DD-RSH-CAM predicts that an As_O center in HfO₄Zr (Cmmm) (on the 4g site with 1 Hf + 2 Zr neighbours at a mean 2.10 Å) has a minimum As–O interatomic distance in charge state +7 of 1.70 Å and a magnitude of the As displacement from its lattice site for defect charge +7 of 1.88 Å.